Simulation summary

| formula | space group | case | theory | calculated band gap at the surface [eV] |
|---|---|---|---|---|
| C7H8CuIN2O | P-1 | (0 0 1) surface, top layer H, then H (out of CH), half a layer of C, C (out of CH), 2 H, C and H | r2SCAN+rVV10 | 1.71 |